DFT results

Within r2SCAN+rVV10, orthorhombic CdAg2Br2Cl2 (Pmn2_1, No. 31) is found to have a formation energy from the elements of -0.8 eV per atom. Within DFT (r2SCAN), orthorhombic AlGa2Cu2 (Pmmn, No. 59) is found to have a formation energy from the elements of -0.1 eV per atom. Within DFT (r2SCAN), Co2Si3 (P-4c2) is found to have a formation energy from the elements of -0.2 eV per atom. rhombohedral CdRb2Cs2P2 (R-3m, No. 166) was studied in r2SCAN+rVV10, where its formation energy from the elements equals -0.5 eV per atom. Within r2SCAN+rVV10, tetragonal Tl2GeTe5 (P4/mbm, No. 127) is found to have a formation energy from the elements of -0.2 eV per atom. tetragonal AuPdHf4 (P4/mmm, No. 123) was studied in DFT (r2SCAN), where its formation energy from the elements equals -0.5 eV per atom. rhombohedral PuNd6O12 (R-3, No. 148) was studied in DFT (r2SCAN), where its formation energy from the elements equals -3.5 eV per atom. Within DFT (r2SCAN), tetragonal Fe6Nb2B (I4/mmm, No. 139) is found to have a formation energy from the elements of 0.1 eV per atom. Within DFT (r2SCAN), Sc3Nb3Ru10B4 (Amm2) is found to have a formation energy from the elements of -0.6 eV per atom. Rb2BeI4 (P21/m) was studied in r2SCAN+rVV10, where its formation energy from the elements equals -1.3 eV per atom. hexagonal Al5Ca3 (P6_3/mmc, No. 194) was studied in DFT (r2SCAN), where its formation energy from the elements equals -0.3 eV per atom. Within DFT (r2SCAN), hexagonal NbCaGe3 (P6_3/mmc, No. 194) is found to have a formation energy from the elements of -0.4 eV per atom. Within DFT (r2SCAN), orthorhombic Al4Mg (Immm, No. 71) is found to have a formation energy from the elements of 0.0 eV per atom. monoclinic GaZn5Ti4 (C2/m, No. 12) was studied in DFT (r2SCAN), where its formation energy from the elements equals -0.3 eV per atom. Within DFT (r2SCAN), CrNi2Pd6 (Fmmm) is found to have a formation energy from the elements of -0.1 eV per atom. Within DFT (r2SCAN), CaPuN2 (R-3m) is found to have a formation energy from the elements of -1.4 eV per atom. monoclinic Ti3MgLa2Ca2O12 (P2_1/c, No. 14) was studied in DFT (r2SCAN), where its formation energy from the elements equals -3.5 eV per atom. tetragonal CrMnMg30O32 (P4/mmm, No. 123) was studied in r2SCAN+U, where its formation energy from the elements equals -3.0 eV per atom. Ca3LaPt4 (P4/mmm) was studied in DFT (r2SCAN), where its formation energy from the elements equals -1.0 eV per atom. Within DFT (r2SCAN), tetragonal W2VNb5 (I4/mmm, No. 139) is found to have a formation energy from the elements of 0.0 eV per atom. monoclinic ScBiK2Se4 (P2/m, No. 10) was studied in r2SCAN+rVV10, where its formation energy from the elements equals -1.4 eV per atom. Within DFT (r2SCAN), SrMg3 (Fm-3m) is found to have a formation energy from the elements of 0.0 eV per atom. Within r2SCAN+rVV10, Hg5At2 (C2/m) is found to have a formation energy from the elements of -0.1 eV per atom. CeHICl (P-3m1) was studied in r2SCAN+rVV10, where its formation energy from the elements equals -1.7 eV per atom. orthorhombic Bi2SrS4 (Cmcm, No. 63) was studied in r2SCAN+rVV10, where its formation energy from the elements equals -1.0 eV per atom. Within r2SCAN+rVV10, CsRb2Bi (Fm-3m) is found to have a formation energy from the elements of -0.5 eV per atom. Within DFT (r2SCAN), rhombohedral Tl2Cs4O (R-3m, No. 166) is found to have a formation energy from the elements of -0.6 eV per atom. BaYInBr6 (P-31c) was studied in r2SCAN+rVV10, where its formation energy from the elements equals -1.9 eV per atom. Within DFT (r2SCAN), orthorhombic MoW14Ta (Cmmm, No. 65) is found to have a formation energy from the elements of 0.0 eV per atom. Within DFT (r2SCAN), Y2PdSi2 (P4/mbm) is found to have a formation energy from the elements of -0.9 eV per atom. Cs2CeCl6 (Fm-3m) was studied in r2SCAN+rVV10, where its formation energy from the elements equals -2.4 eV per atom. As measured, Cs2CeCl6 (phase not stated) has a formation enthalpy of -1974.1 kJ/mol (298 K). Within DFT (r2SCAN), CsBaZnF6 (Imma) is found to have a formation energy from the elements of -3.0 eV per atom.